Simulation summary

Task: estimate the r2SCAN with half a core hole result for an O atom (neighbours Zn at 1.93 Å (which has 5 O), Zn at 1.98 Å (4 O), Zn at 2.01 Å (4 O), In at 2.25 Å (6 O)) in non-crystalline In-Zn oxide of metal composition In:Zn = 1:1 (defect-free, quenched sample 3, 1 eV broadening, energy scale calibrated to ZnO's measured peak) (remark: such values missed their lab check; a learned potential made the glass).
Answer: oxygen K-edge XAS onset (0.25 Mb cross-section threshold) 531.79 eV, absorption-weighted mean photon energy ⟨E⟩ at the O K edge from 528 to 548 eV 538.73 eV, O K-edge NEXAFS peak position (1st of 3) 534.0 eV, O K-edge NEXAFS peak energy (2nd peak out of 3) 537.6 eV and position of the 3rd of 3 oxygen K-edge X-ray absorption peaks 547.0 eV

Q: What does r2SCAN with a full core hole give for an O atom (neighbours Zn at 1.92 Å (which has 4 O), In at 2.12 Å (5 O), In at 2.14 Å (6 O), In at 2.56 Å (6 O)) in a-InGaZnO (In:Ga:Zn = 2:1:1) (defect-free, quenched sample 2, 1 eV broadening, energy scale calibrated to ZnO's measured peak) (remark: such values missed their lab check; a learned potential made the glass)?
A: The oxygen K-edge XAS onset (0.25 Mb cross-section threshold) is 531.43 eV, the absorption-weighted mean photon energy ⟨E⟩ at the O K edge from 528 to 548 eV is 538.29 eV, the O K-edge NEXAFS peak position (1st of 3) is 533.3 eV, the O K-edge NEXAFS peak energy (2nd peak out of 3) is 535.8 eV and the position of the 3rd of 3 oxygen K-edge X-ray absorption peaks is 537.9 eV.

Q: What does r2SCAN with half a core hole give for an O atom (of a hydroxyl; neighbours Zn at 2.04 Å (which has 4 O), Zn at 2.09 Å (5 O), In at 2.15 Å (6 O); H at 0.987 Å; 0.99 Å from the defect) at interstitial H (charge +1; as a hydroxyl; nearest metals Zn at 2.4 Å, Zn at 2.5 Å, Zn at 2.6 Å, In at 2.7 Å and Zn at 2.9 Å) in am-InGaZnO4 (1 eV broadening, energy scale calibrated to ZnO's measured peak) (remark: such values missed their lab check; a learned potential made the glass; includes a lasting rearrangement of the glass)?
A: The oxygen K-edge XAS onset (0.25 Mb cross-section threshold) is 533.80 eV, the absorption-weighted mean photon energy ⟨E⟩ at the O K edge from 528 to 548 eV is 540.16 eV, the O K-edge NEXAFS peak position (1st of 2) is 536.9 eV and the O K-edge NEXAFS peak energy (2nd peak out of 2) is 539.5 eV.

Task: estimate the LAK with a full core hole on r2SCAN geometries result for an O atom (neighbours In at 2.09 Å (which has 6 O), In at 2.14 Å (6 O), In at 2.18 Å (6 O), In at 2.48 Å (5 O)) in a-InGaZnO (In:Ga:Zn = 3:1:1) (defect-free, quenched sample 4, 1 eV broadening, energy scale calibrated to ZnO's measured peak) (remark: such values missed their lab check; a learned potential made the glass).
Answer: oxygen K-edge XAS onset (0.25 Mb cross-section threshold) 531.37 eV, absorption-weighted mean photon energy ⟨E⟩ at the O K edge from 528 to 548 eV 538.25 eV, O K-edge NEXAFS peak position (1st of 2) 532.9 eV and O K-edge NEXAFS peak energy (2nd peak out of 2) 537.9 eV

Task: estimate the r2SCAN with a full core hole result for an O atom (neighbours Ga at 1.89 Å (which has 5 O), In at 2.02 Å (6 O), In at 2.19 Å (5 O)) in non-crystalline In-Ga oxide of metal composition In:Ga = 1:1 (defect-free, quenched sample 1, 1 eV broadening, energy scale calibrated to ZnO's measured peak) (remark: such values missed their lab check; a learned potential made the glass).
Answer: oxygen K-edge XAS onset (0.25 Mb cross-section threshold) 531.41 eV, absorption-weighted mean photon energy ⟨E⟩ at the O K edge from 528 to 548 eV 538.67 eV, O K-edge NEXAFS peak position (1st of 3) 533.1 eV, O K-edge NEXAFS peak energy (2nd peak out of 3) 540.2 eV and position of the 3rd of 3 oxygen K-edge X-ray absorption peaks 542.5 eV

Task: estimate the r2SCAN with half a core hole result for an O atom (of a hydroxyl; neighbours Ga at 1.87 Å (which has 4 O), Zn at 1.98 Å (4 O); H at 0.987 Å; 0.99 Å from the defect) at interstitial H (charge +1; as a hydroxyl; nearest metals Zn at 2.4 Å, Ga at 2.4 Å, In at 2.4 Å, Ga at 2.8 Å and In at 2.8 Å) in amorphous In-Ga-Zn oxide (In:Ga:Zn = 1:2:1) (1 eV broadening, energy scale calibrated to ZnO's measured peak) (remark: such values missed their lab check; a learned potential made the glass).
Answer: oxygen K-edge XAS onset (0.25 Mb cross-section threshold) 534.02 eV, absorption-weighted mean photon energy ⟨E⟩ at the O K edge from 528 to 548 eV 540.34 eV and photon energy hν of the single maximum in the O K-edge photoabsorption cross-section 539.5 eV

Q: What does LAK with a full core hole on r2SCAN geometries give for an O atom (neighbours Ga at 1.79 Å (which has 4 O), Zn at 1.94 Å (4 O), Zn at 2.05 Å (4 O)) in a-InGaZnO (In:Ga:Zn = 3:1:2) (defect-free, quenched sample 4, 1 eV broadening, energy scale calibrated to ZnO's measured peak) (remark: such values missed their lab check; a learned potential made the glass)?
A: The oxygen K-edge XAS onset (0.25 Mb cross-section threshold) is 532.16 eV, the absorption-weighted mean photon energy ⟨E⟩ at the O K edge from 528 to 548 eV is 538.62 eV, the O K-edge NEXAFS peak position (1st of 3) is 534.1 eV, the O K-edge NEXAFS peak energy (2nd peak out of 3) is 536.3 eV and the position of the 3rd of 3 oxygen K-edge X-ray absorption peaks is 539.3 eV.

Q: What does r2SCAN with half a core hole give for an O atom (neighbours Ga at 1.84 Å (which has 4 O), Ga at 1.90 Å (4 O), Zn at 2.12 Å (4 O)) in a-InGaZnO (In:Ga:Zn = 1:3:6) (defect-free, quenched sample 2, 1 eV broadening, energy scale calibrated to ZnO's measured peak) (remark: such values missed their lab check; a learned potential made the glass)?
A: The oxygen K-edge XAS onset (0.25 Mb cross-section threshold) is 532.55 eV, the absorption-weighted mean photon energy ⟨E⟩ at the O K edge from 528 to 548 eV is 538.71 eV, the O K-edge NEXAFS peak position (1st of 2) is 535.7 eV and the O K-edge NEXAFS peak energy (2nd peak out of 2) is 541.6 eV.

Q: What does r2SCAN with half a core hole give for an O atom (neighbours In at 2.10 Å (which has 4 O), Zn at 2.14 Å (5 O), In at 2.16 Å (5 O), Zn at 2.24 Å (5 O)) in amorphous In-Ga-Zn oxide (In:Ga:Zn = 5:1:6) (defect-free, quenched sample 2, 1 eV broadening, energy scale calibrated to ZnO's measured peak) (remark: such values missed their lab check; a learned potential made the glass)?
A: The oxygen K-edge XAS onset (0.25 Mb cross-section threshold) is 530.95 eV, the absorption-weighted mean photon energy ⟨E⟩ at the O K edge from 528 to 548 eV is 537.99 eV, the O K-edge NEXAFS peak position (1st of 3) is 533.5 eV, the O K-edge NEXAFS peak energy (2nd peak out of 3) is 534.6 eV and the position of the 3rd of 3 oxygen K-edge X-ray absorption peaks is 537.3 eV.

Q: What does r2SCAN with a full core hole give for an O atom (neighbours Ga at 1.81 Å (which has 4 O), In at 2.01 Å (5 O), Zn at 2.07 Å (4 O)) in a-InGaZnO (In:Ga:Zn = 2:2:1) (defect-free, quenched sample 4, 1 eV broadening, energy scale calibrated to ZnO's measured peak) (remark: such values missed their lab check; a learned potential made the glass)?
A: The oxygen K-edge XAS onset (0.25 Mb cross-section threshold) is 531.32 eV, the absorption-weighted mean photon energy ⟨E⟩ at the O K edge from 528 to 548 eV is 538.53 eV, the O K-edge NEXAFS peak position (1st of 2) is 535.3 eV and the O K-edge NEXAFS peak energy (2nd peak out of 2) is 537.7 eV.